First-principles data

* KNa₂O₁₅Si₆Y [Imma, orthorhombic], Mg at the Y position (Mg_Y), in the growth that favours it most: r2SCAN with HSE06 band edges (remark: further charges may be stable) formation energy ΔE_f with the Fermi level at the center of the bandgap 0.36 eV
* Al₂Ca₃N₄ [C2/c, monoclinic], Al vacancy (V_Al), in the growth that favours it most: r2SCAN with HSE06 band edges formation energy ΔE_f with the Fermi level at the center of the bandgap 2.60 eV
* TiO2-II [Pbcn], O vacancy, in the growth that favours it most: r2SCAN with HSE06 band edges (remark: further charges may be stable) formation energy ΔE_f with the Fermi level at the center of the bandgap -1.01 eV
* AsCaCu [P6₃/mmc, hexagonal], Li at the Ca position (Li_Ca), in the growth that favours it most: r2SCAN with HSE06 band edges (remark: Its formation energy is below zero at every Fermi level, so either the crystal takes up this defect in bulk, or a competing phase that would limit it isn't listed) formation energy ΔE_f with the Fermi level at the center of the bandgap -0.38 eV
* orthorhombic FeSe₂, P at the Se position (P_Se), in the growth that favours it most: r2SCAN with HSE06 band edges (remark: further charges may be stable) formation energy ΔE_f with the Fermi level at the center of the bandgap 0.54 eV
* zinc-blende SeZn, Ti at the Zn position (Ti_Zn), in the growth that favours it most: r2SCAN with HSE06 band edges formation energy ΔE_f with the Fermi level at the center of the bandgap 0.86 eV
* O₆PtSr₃Zn [R3̄c, rhombohedral], Zn vacancy (V_Zn), in the growth that favours it most: r2SCAN with HSE06 band edges (remark: further charges may be stable) formation energy ΔE_f with the Fermi level at the center of the bandgap -0.34 eV
* AgInS₅Zn₃ [P1, triclinic], Sr at the Ag position (Sr_Ag), site 1a at 0.5 0.52 0.6, in the growth that favours it most: r2SCAN with HSE06 band edges (remark: further charges may be stable) formation energy ΔE_f with the Fermi level at the center of the bandgap 1.09 eV